| compound | system | theory | remark | reaction energy of the ligand's uptake [eV] |
|---|---|---|---|---|
| β-PbF<sub>2</sub>(111) surface | reaction PbCl* + F* + HCl(g) → PbCl2* + HF(g) at a top Pb atom (originally bonded to 7 F), simulation cell with a 1.35 nm² cross-section parallel to the surface | ωB97M-V//r2SCAN+rVV10 | not checked against measurements; may include a rearrangement of the surface | -0.31 |
| fluorinated monoclinic HfO2(-111), with 18.3 F per nm² | reaction Hf* + F* + Hdmae(g) → Hf(dmae)* + HF(g) (dmae = 2-dimethylaminoethoxide) at a top Hf atom (originally bonded to 6 F; already out on the surface, 6.3 Å from its lattice site), in a rebuilt form of the surface, 1.31 nm² cell | ωB97M-V//r2SCAN+rVV10 | not checked against measurements; the surface has many rebuilt forms, and lower ones may exist; the surface is metastable, as it has a lower form | -0.88 |